DFT results

Task: estimate the HSE result for GaGeAs (space group Pmn21).
Answer: calculated minimum vertical gap between the valence and conduction bands 1.14 eV

Q: What does perturbation theory (r2SCAN) give for LiInSb4 (space group F222) (temperature: 600, bands: hse06, carriers: electrons, doping: 19)?
A: The ε∞ used in AMSET is 15.5.

Task: estimate the B3LYP result for NaAl(CN2)2 (space group C2/m) (remark: without LO-TO splitting).
Answer: highest phonon wavenumber at q = 0 (without LO–TO splitting) 2150 1/cm

Task: estimate the r²SCAN result for Ca₂ScNbSi₂O₁₀ (01-2) (space group P-1).
Answer: E_surf 1.02 J m-2

Task: estimate the AMSET without the carriers' screening of phonons (r2SCAN's bands fitted to HSE06's, with spin-orbit coupling) result for Sr₂GeI₂ (space group P2₁/m) (temperature: 600, bands: hse06, carriers: holes, doping: 19).
Answer: hole mobility at 600 K (AMSET) 3 cm2/V·s, hole mobility μh at 600 K along the second-highest-mobility axis (AMSET) 2 cm2/V·s, Fröhlich scattering fraction for holes in the impurity-free crystal at 600 K 94 %, Fröhlich scattering rate for holes in the pristine material at 600 K 423.6 per ps, hole mobility at p = 10¹⁹ cm⁻³ and 600 K (AMSET) 2 cm2/V·s and p-type conductivity at p = 10¹⁹ cm⁻³ and 600 K (AMSET) 4 S/cm

Q: What does r²SCAN give for MnCuSi₂P₄ (space group I-4)?
A: The total magnetic moment per atom is 0.50 μB/atom.

Q: What does r²SCAN give for the (201) surface of LiNb6Ir (space group Pm-3)?
A: The WF is 3.73 eV.

Task: estimate the HSE result for Hf₂TiNb₃O₉N₃ (space group P2₁).
Answer: calculated electronic band gap 3.25 eV

Task: estimate the HSE result for LiZrPtGa (space group F-43m).
Answer: V/N 15.6 Å³/atom

Q: What does vdW-DF-cx give for ScAsS₃ (space group R-3)?
A: The theoretical density is 3.43 g/cm3 and the energy above the convex hull of competing phases is 101 meV atom⁻¹.

Task: estimate the Boltzmann equation in the hybrid HSE06 result for InGa₅N₆ (space group P-4m2) (temperature: 300).
Answer: directionally averaged HSE06 κL at room temperature 96.7 W m⁻¹ K⁻¹, κL along the lowest-κ direction at room temperature (HSE06, BTE) 60.86 W m⁻¹ K⁻¹, HSE06 Boltzmann-transport lattice thermal conductivity anisotropy (highest/lowest direction) at room temperature 1.88, average fractional linewidth Γ/ω at room temperature from the HSE06 phonon BTE 0.20 % and wave-like tunneling fraction of κL at room temperature from the Boltzmann transport equation with HSE06 0.15 %

Task: estimate the r2SCAN+rVV10 result for ZnInPS (space group R3m) (temperature: 300, grain: 20).
Answer: r2SCAN-BTE phonon thermal conductivity at room temperature, maximised over all directions 16.90 W m⁻¹ K⁻¹, average lattice thermal conductivity κL at room temperature without isotope scattering (Boltzmann transport equation, r2SCAN) 15.66 W m⁻¹ K⁻¹, relative weight of four-phonon processes in the scattering of heat-conducting phonons at room temperature (r2SCAN Boltzmann transport) 16.7 %, phonon MFP at 50% of cumulative κL at room temperature from the Boltzmann transport equation with r2SCAN 186.5 nm, r2SCAN-BTE κl ∥ a at room temperature 14.67 W m⁻¹ K⁻¹ and κph(300 K) parallel to b from the Peierls–Boltzmann equation at the r²SCAN level 14.67 W m⁻¹ K⁻¹

Q: What does r²SCAN give for HgTc2O8 (space group P-3)?
A: The electronic part of the relative permittivity at the r²SCAN level is 3.50.

Q: What does r2SCAN+rVV10 give for Ba₃ZnTe₂S₃ (space group P6₃/m)?
A: The total magnetic moment per atom is 0.00 μB/atom.

Task: estimate the r²SCAN result for the (312) surface of Na₄Li(CN₂)₂(N₃) (space group I4/mmm).
Answer: E_surf 0.59 J m-2

Task: estimate the r²SCAN result for the (10-13) surface of Sr2CaTi3Pd6Sb6 (space group P3m1).
Answer: E_surf 0.96 J m-2